Crystal	Space group	System	Method	Remark	Total Fermi surface area, summed over both spins [Å⁻²]	v$_F$ (Fermi-surface average) [×10⁵ m/s]	Fermi-level DOS per atom [states/(eV atom)]
Cu3Au-type HfRh$_3$	-	-	PBEsol	not checked against measurements	43.1	5.38	0.880
orthorhombic tungsten monoboride	-	-	r2SCAN	not checked against measurements	42.6	8.12	0.380
AuCu3-type YIn$_3$	-	-	TASK	not checked against measurements	27.5	10.6	0.456
LaOs2Si2	I4/mmm	-	RPBE	not checked against measurements	20.1	5.28	0.493
NiCuSb$_2$	#164	-	PBEsol	not checked against measurements	27.8	8.98	0.367
ZrCo$_3$B$_2$	#191	-	r2SCAN	not checked against measurements; the lattice has imaginary phonons at 295 K in one or more functionals	29.2	4.59	0.530
Li$_2$IrIn	#216	-	LAK	not checked against measurements	26.5	9.11	0.285
hexagonal niobium disilicide	-	-	r²SCAN+SOC	not checked against measurements	15.1	4.91	0.332
Pd$_3$In	#221	-	r²SCAN+SOC	not checked against measurements	29.9	5.66	0.741
ZrNiGa	P-62m	-	r²SCAN+SOC	not checked against measurements; the lattice has imaginary phonons at 295 K in one or more functionals	12.2	4.24	0.285
Cu	Fm-3m	-	r²SCAN+SOC	not checked against measurements	46.4	11.5	0.285
NiSi (nickel monosilicide)	#59	a < b setting	r²SCAN+SOC	not checked against measurements	22.6	7.12	0.252
Pb	Fm-3m	-	RPBE	not checked against measurements; the lattice has imaginary phonons at 295 K in one or more functionals	34.9	13.5	0.546
B20 CoSi	P213	-	HSE06	not checked against measurements; this method has a lower state, which isn't used	0.949	2.21	0.0431
B2 RuGa	Pm-3m	-	PBEsol	not checked against measurements	53.7	6.63	0.906
CaNi2Ge2	I4/mmm	-	r2SCAN	not checked against measurements	31.2	5.71	0.582
C49 titanium disilicide	#63	-	PBEsol	not checked against measurements	14.4	4.98	0.266
L12 Mg$_3$In	-	-	RPBE	not checked against measurements	33.5	11.8	0.428
bcc tantalum	-	-	TASK	not checked against measurements	69.4	7.26	1.14
LuRu3B2	P6/mmm	-	r2SCAN	not checked against measurements; the lattice has imaginary phonons at 295 K in one or more functionals	27.4	4.66	0.578
SrPt$_3$Al$_2$	#191	-	RPBE	not checked against measurements; the lattice has imaginary phonons at 295 K in one or more functionals	18.9	9.71	0.260
α-diplatinum silicide	-	-	TASK	not checked against measurements	28.2	13.2	0.216
LuSi (lutetium monosilicide)	#63	-	HSE06	not checked against measurements	19.1	6.74	0.363
ZrSi2-type LuGe$_2$	-	-	TASK	not checked against measurements	23.9	9.60	0.357